Within SevenNet-l3i5 (machine-learned potential), the (11-20) surface of ε-iron (4.9 Å thick) is found to have a surface energy σ of 1.86 J m-2. Measurements on Fe (Im-3m) find a mean surface energy of 2.1 J/m² (generally measured just below the melting point). The (110) surface of L10 NiPd (5.7 Å thick) was studied in DFT-r2SCAN, where its total magnetic moment per atom equals 0.65 μB per atom. Within DFT-PBEsol, the (010) surface of TiMoCo in Ima2 (5.8 Å film) is found to have an avg. NN distance r<sub>NN</sub> of 2.400 Å, a vertical distance between the film's topmost and bottommost nuclei of 4.450 Å and a minimum distance between any two atoms of 2.315 Å. The (100) surface of SrPd2As2 in I4/mmm (6.5 Å film) was studied in DFT-PBEsol, where its surface energy σ equals 0.92 J m-2. Within WC, the (100) surface of intermetallic TiW<sub>4</sub> in C2/m (19.4 Å thick) is found to have a density of states within about 0.2 eV of the Fermi energy of 0.771 states/eV per atom. The (100) surface of rutile GeO2 in P42/mnm (6.6 Å film) was studied in DFT-PBEsol, where its surface energy σ equals 1.05 J m-2. The (11-20) surface of InAlO3 in R3m (8.1 Å film) was studied in DFT-PBEsol, where its electron affinity χ equals 4.96 eV. An ultrathin sheet of SbGaSe<sub>2</sub>Te in Cm (2L) was studied in r2SCAN+D3(BJ) (remark: doubtful), where its work function φ equals 5.21 eV. Within DFT-r2SCAN, the (100) surface of tungsten molybdenum silicide (W<sub>2</sub>MoSi<sub>6</sub>) in Fmmm (9.1 Å thick) is found to have a work function φ of 4.27 eV. Within DFT-PBEsol, the (11-20) surface of ordered Mg<sub>0.5</sub>Zn<sub>0.5</sub>Te in R3m (11.0 Å thick) is found to have a calculated electronic band gap of 1.92 eV. Within DFT-r2SCAN, a neutral Si vacancy (site 3 of 5) in PdPt5GeSi5 in P4mm (48-atom cell) is found to have a density of states within about 0.4 eV of the Fermi energy of 0.151 states/eV per atom. Within LDA (VWN), the (110) surface of gamma-titanium aluminide (6.0 Å thick) is found to have a density of states within about 0.2 eV of the Fermi energy of 1.333 states/eV per atom. The (111) surface of C in Fd-3m (10.3 Å film, hydrogen-capped) was studied in DFT (LDA), where its electron affinity χ equals 1.02 eV. intermetallic Ti<sub>2</sub>CoAl<sub>3</sub> in P4mm was studied in DFT-PBE, where its density of states within about 0.4 eV of the Fermi energy equals 0.814 states/eV per atom. Within DFT-PBE, a neutral Ge-on-Si antisite (site 3 of 3) in Ge7Si3 in Cm (30-atom cell, Si-rich) (remark: doubtful: it includes the strain energy of another functional's geometry) is found to have a ΔE<sub>f</sub> of -0.04 eV. vanadium cobalt nickel silicide (VCoNiSi<sub>3</sub>) in R3m was studied in MACE-MPA-0 (machine-learned potential) (remark: without LO-TO splitting), where its highest Γ-point phonon frequency equals 331 cm^-1.